## monoclinic IGZO (InGaZnO₄) (space group P2/m), F(O)-Al(Ga) pair, Ga and Zn ordered in rows, charge +1, on the O site with 1 Ga at 1.94 Å and 3 In at 2.21 to 2.23 Å, atom: F with 1 Al at 2.04 Å and 3 In at 2.39 to 2.43 Å, part of the defect
r2SCAN ΔSCF results
remark: such values missed their lab check, which had only other elements
F 1s core-level shift with respect to F_O in the +1 charge state: -0.02 eV
initial-state contribution to the F 1s core-level shift relative to substitutional F on the O site in charge state +1: -0.16 eV
final-state contribution to the F 1s core-level shift relative to F on the O site in charge state +1: 0.14 eV

## m-hafnium oxide, Oᵢ defect, net magnetization 0 μB (q = 0), 1 μB (q = -1)
DD-r2SCAN results
remark: a lower electronic state was found; one charge is never the lowest (negative U); one vibration describes it poorly; the host also self-traps holes; from an extrapolated curve; such barriers missed their lab check, and real ones can be far lower
Marcus barrier for hole capture in charge state -1: 0.01 eV

## SiO2 on Si(001), Si dangling bond (backed by three Si, a model of the Pb1 centre) with added Cl near the interface, 0.7 Å into the Si from interface 2
HISS results
remark: one site in one model; the site was built around H, so may be tight; a lower structure may be missing; not checked against measurements
chlorine binding energy (positive when bound, relative to the free atom) for a charge-conserving reaction at q = 0: 3.68 eV
dissociation energy to release a free Cl atom with the Fermi level at the VBM of Si (positive if bound): 3.68 eV
binding energy Eb with respect to a free Cl atom (EF at Si mid-gap, Eb > 0 if bound): 3.68 eV
dissociation energy to release a free Cl atom with the Fermi level at the CBM of Si (positive if bound): 3.56 eV

## gas-phase dissociative ionization e⁻ + GeMe3(iPr) → GeMe2(iPr)⁺ + CH3 + 2 e⁻
B2GP-PLYP-D3(BJ)//ωB97X-D3(BJ) results
remark: not checked against measurements
thermodynamic threshold (T = 0 K): 9.54 eV

## a Si dangling bond (backed by three Si) near the interface of SiO2 on Si0.75Ge0.25(001) strained to Si, 0.8 Å into the Si0.75Ge0.25 from interface 2, total charge 0, reaction: Si• + H2O → Si-OH + H
r2SCAN+rVV10 + transition-state theory with a kT/h prefactor results
remark: one path at one site in one model; the bonds that change differ from those named; the released atom ends up bonded, not free; not checked against measurements
log10 k_−1 (k_−1 in s⁻¹, reverse step, ZPE-corrected) at 125 °C: 2.1
log10 k_−1 (k_−1 in s⁻¹, reverse step, ZPE-corrected) at 400 °C: 6.7

## BCl₃ adsorption on OH- and H-covered Si(100)-2×1, one OH and one H per dimer, all OH on the same side of the row, coverage 0.85 per nm², reacted: split into BOHCl2 (with OH from the surface, unbound) and Cl (on Si), 1 B-Cl bond opened
RPBE-D3//r2SCAN+rVV10 results
remark: not checked against measurements; other products may be lower
reaction energy for chemisorption from the gas, with reaction at the surface (negative = exothermic): -1.25 eV

## Pb substituting for Cu at the Σ5 (310)[001] symmetric tilt grain boundary in fcc Cu, one Pb atom per 0.20 nm² of boundary, pulled along its normal at 0 K with the lateral lattice held, 40-site bicrystal 3.6 Å across at its narrowest with boundaries 12 Å apart, strain counted from the clean bicrystal's length, tension positive
r2SCAN results
normal stress σn (ε = 15.75%): 10.1 GPa
normal stress σn (ε = 16.5%): 10.1 GPa
normal stress σn (ε = 18%): 10.2 GPa

## asymmetric 46.4° grain boundary (12 -11 5)/(16 -3 -5) (Σ29) in fcc Rh
r2SCAN results
Vxs/A: 0.28 Å
shortest Rh–Rh interatomic distance: 2.40 Å

## tetragonal LuB₂C₂ (space group P4/mbm), cell and coordinates from the r²SCAN meta-GGA
r2SCAN + Boltzmann transport with a constant mean free path results
remark: this method missed its lab check
ordinary Hall coefficient for B ∥ a and ωcτ ≪ 1 at 295 K (RH < 0 for electrons): -3.35 ×10⁻¹⁰ m³/C
ordinary part of the weak-field Hall coefficient at 295 K for H//c (RH < 0 if electron-like): -1.51 ×10⁻¹⁰ m³/C
orientation-averaged normal Hall coefficient at 295 K (low field, negative for n-type conduction): -2.73 ×10⁻¹⁰ m³/C

## OH-terminated amorphous SiO₂ (4.1 OH nm⁻²), band of the Si-O stretch of OH bonded to Si (mixed with the motion of the slab's own bonds; the lower in wavenumber of 2 such; 2 modes per cell) at the reacting site after the step O-H* + O-HfCl3* → (O)2HfCl2* + HCl (earlier: HfCl4 binds at O-H and loses Cl as HCl), 1.5 nm² surface cell
r2SCAN+rVV10 results
remark: not checked against measurements; one small patch, and a learned potential made the glass; the product may have lower forms
IR intensity per cell with the field normal to the surface: 20 km/mol

## gas-phase dissociative ionization e⁻ + CH2FCH=CH2 → allyl⁺ + F + 2 e⁻, parent molecule: 3-fluoropropene, allyl: allyl radical
B2GP-PLYP-D3(BJ)//ωB97X-D3(BJ) results
remark: this method's mean absolute error is over its lab check's limit
thermodynamic threshold (T = 0 K): 12.06 eV

## orthorhombic titanium disilicide (TiSi₂) (space group Fddd), vacancy-assisted silver migration, Ti-substitutional, in a pair with V_Ti, axes chosen so that c > b > a, rich limits at Δμi = 0 or zero vacancy formation energy, whichever is reached first, without other compounds
r2SCAN results
remark: this method missed its lab check; an upper bound; diffusion in real samples may be far faster
Q with thermal equilibrium vacancies (Ti-rich limit): 7.93 eV
Q with thermal equilibrium vacancies (Si-rich limit): 6.35 eV

## AlN(101̄0) surface terminated by one NH₂ per top-layer Al and one H per top-layer N, reaction N-AlMe(OiPr)* + H → N-Al(OiPr)(CH2)* + H2 (hydrogen abstraction by a radical; following N-H* + AlMe2(OiPr) → N-AlMe(OiPr)* + CH4; the grafted Al is bonded to one N and one NH2 of the surface), 0.93 nm² supercell
r2SCAN+rVV10 results
remark: not checked against measurements
barrier height referenced to the adsorbed state: 0.32 eV
apparent activation energy (TS relative to the separated reactants): 0.04 eV
Eb,rev referenced to the adsorbed products: 0.40 eV

## pristine W(110), reaction MoOCl4 → MoOCl3* + Cl*, A = 1.13 nm², P = 10 Pa
transition-state theory on optB88-vdW//r2SCAN+rVV10 results
remark: r2SCAN+rVV10 missed its lab check on sticking probabilities; an upper limit; no saddle was found
log10 of the net rate per site in s⁻¹ at 150 °C, ignoring competing reactions: 4.2
log10 of the net rate per site in s⁻¹ at 250 °C, ignoring competing reactions: 4.2
log10 of the net rate per site in s⁻¹ at 350 °C, ignoring competing reactions: 4.1
log10 of the net rate per site in s⁻¹ at 450 °C, ignoring competing reactions: 4.1

## cubic molybdenum (Mo) (space group Im3̄m), under uniaxial tension along [221], all other stress components relaxed
r2SCAN results
remark: past the first instability in r2SCAN
min. phonon freq. (22.5% tensile strain, small-supercell q-points, excl. Γ acoustic modes, imaginary if < 0): -1.45 THz

## orthorhombic scandium monosilicide (ScSi) (space group Cmcm), paired Sc and Si vacancies
r2SCAN results
remark: not checked against measurements; uses lower magnetic states in which it wasn't relaxed
binding energy of the complex (Si vacancy and Sc vacancy, positive means attraction): 0.83 eV

## reaction Rh(acac)3(g) + 5/2 SiH2Cl2(g) → RhSi(s) + 3 CH3CCH(g) + 3/2 SiCl2(g) + 3 CH2CO(g) + 2 HCl(g) + 3 H2O(g), acac: acetylacetonate
r2SCAN+rVV10//rev-vdW-DF2 results
remark: this method missed its lab check, putting depositions too far uphill
electronic contribution to the reaction energy: 12.57 eV
free energy of reaction, ΔGr, at 200 °C and a partial pressure of 1 bar for each gas: 4.79 eV
free energy of reaction, ΔGr, at 300 °C and a partial pressure of 1 bar for each gas: 3.30 eV
free energy of reaction, ΔGr, at 400 °C and a partial pressure of 1 bar for each gas: 1.83 eV

## reaction TiCp2* → Ti(cyclo[CCHCHCHCH])(Cp)* + H* on N/Ti-terminated TiN(100)
optB88-vdW//rev-vdW-DF2 results
remark: the same calculation in rev-vdW-DF2 missed its lab check
activation barrier relative to the adsorbed reactant: 0.77 eV

## F interstitial in amorphous In-Ga-Zn-O (In:Ga:Zn = 1:2:1), fluoride when the charge is -1, F bridging Zn, Zn and In at 2.05, 2.14 and 2.38 Å respectively, Fermi level at the CB minimum, μ_F taken from ½F₂
HSE06 results
remark: a learned potential made the glass; not checked against measurements; one site in one model
defect formation energy, q = -1: -3.24 eV

## S substituting for Ti at the coincidence interface of C54 TiSi2(001) with bcc Ta(110), area per solute atom 1.18 nm², surface unit cell ratio 6:15, rotation angle 10.7°, Ta strain 1.6% and 0.2%, axis convention a < b < c
r2SCAN results
remark: this method missed its lab check; an idealized interface, with no sites tried inside the Ta; the conductor would break within itself first
solute-induced change in the work of separation per solute atom in the Rice-Wang model, solute on the TiSi₂ side after fracture (negative = embrittling): -1.39 eV
solute-induced change in the work of separation per unit area, with the solute left on the TiSi₂ fracture surface: -0.19 J m⁻²

## the gas-phase dissociative ionization e⁻ + AlMe(iPr) → AlMe⁺ + iPr + 2 e⁻
PBE0-D3(BJ)//ωB97X-D3(BJ) results
remark: not checked against measurements
thermodynamic threshold (T = 0 K): 9.12 eV

## non-crystalline Si₃N₄ with 4.3 surface NH₂ and 4.3 surface NH per square nanometer, tetraisopropoxohafnium adsorbed on a full inhibitor layer of acetylacetone (enol) (bound by Hacac + NH2* → C5H7O2* + NH3; 3.4 per nm²), less one molecule per cell,, surface cell area 1.16 nm²
ωB97M-V//r2SCAN+rVV10 results
remark: not checked against measurements; crowded by its periodic images; one patch of a glass that a learned potential made; the slab has a lower form
adsorption energy for molecular (undissociated) adsorption, negative if favorable: -1.40 eV

## reaction Ru(MeCp)2(g) + 5/2 (CH3)3CNH2(g) → Ru(s) + 39/4 C2H4(g) + 5/2 HCN(g)
CCSD(T) with measured sublimation enthalpies results
reaction enthalpy ΔH at T = 298 K: 10.26 eV

## gas-phase reaction Al(CH3O)(CH3)2 → Al(CH3)2 + CH3O
CCSD(T)//PBE0-D3(BJ) results
remark: not checked against measurements
ΔrH(298 K): 493.1 kJ/mol

## the reaction TiI4(g) + 3/5 [AlI3]2(g) + 7/2 H2(g) → TiAl(s) + 1/5 AlI3(g) + 7 HI(g)
RPBE//rev-vdW-DF2 results
remark: this method missed its lab check, putting depositions too far uphill
electronic contribution to the reaction energy: 6.63 eV
free energy of reaction, ΔGr, at 200 °C and a partial pressure of 1 bar for each gas: 4.91 eV
free energy of reaction, ΔGr, at 300 °C and a partial pressure of 1 bar for each gas: 4.59 eV
free energy of reaction, ΔGr, at 400 °C and a partial pressure of 1 bar for each gas: 4.29 eV

## dissociation of CHCCH* into CHCC* and H* on N-terminated ε-TaN(101̄1)
harmonic transition-state theory on rev-vdW-DF2 results
remark: this method missed its lab check on barriers
log10 k_fwd (s⁻¹) at 200 °C: 5.7
log10 k_fwd (s⁻¹) at 300 °C: 7.2
log10 k_fwd (s⁻¹) at 400 °C: 8.2
log₁₀(k_−1/s⁻¹), reverse step, per site with θ = 1 for each reacting adsorbate, T = 300 °C: 3.8

## adsorbed HfCl₄ on an unsupported MoSe₂ monolayer, intact molecule, surface coverage 0.66 nm^-2
HSE06-D3//r2SCAN+rVV10 results
remark: not checked against measurements
adsorption energy (negative if bound): -0.80 eV

## polar o-HfO₂ with 6.25% of the cations replaced by Sn, (001) film with εxx = εyy = +2% in the film plane, one quasirandom Hf₃₀Sn₂O₆₄ supercell, monodomain, index 1 for the long axis, index 3 for the polarization direction relative to fluorite
r2SCAN results
remark: not checked against measurements
stiffness matrix element C11: 160 GPa
stiffness matrix element C22: 368 GPa
stiffness matrix element C33: 358 GPa
stiffness matrix element C23: 102 GPa
stiffness matrix element C13: 29 GPa
stiffness matrix element C12: 41 GPa

## amorphous Ga2O3, Ga atom (bonded to 5 O; to 4 O without the defect; 2.41 Å from the defect) at interstitial H (charge +1; as a hydroxyl; nearest metals Ga at 2.4 Å, Ga at 2.5 Å, Ga at 2.8 Å, Ga at 3.3 Å and Ga at 3.3 Å)
r2SCAN results
remark: such values missed their lab check; a learned potential made the glass; includes a lasting rearrangement of the glass; the sign means little, as η is near 1
⁷¹Ga C_Q: -20.1 MHz
asymmetry parameter η of the electric field gradient tensor: 0.96

## the second transition state in the aqueous cleavage of the Si-O bond of Si(OSiH3)2(CH3)-OSiH3 (a cluster model of a low-k organosilicate) by HF with H3PO4, 3 further explicit waters, etchant at 1 mol/L, its parts already together, associative path; at this point: 2 H transfers
B3LYP-D4/C-PCM results
Si–O(leaving group) distance: 1.857 Å
absolute value of the imaginary frequency: 515 cm⁻¹

## amorphous indium gallium zinc oxide with an atomic ratio of In:Ga:Zn = 10:1:1, In atom (bonded to 5 O at 2.07 to 2.28 Å) (the lower in coupling of 2 such), quenched sample no. 1, free of defects
HSE06 on r2SCAN geometries results
remark: such values missed their lab check, which had only other elements; a learned potential made the glass
¹¹⁵In NQCC (C_Q): 144 MHz

## the gas-phase reaction NbEt5 + NH3 → NbEt4(NH2) + C2H6
r2SCAN-D4//PBE0-D3(BJ) results
remark: not checked against measurements
ΔH_rxn at 298 K: -103.7 kJ/mol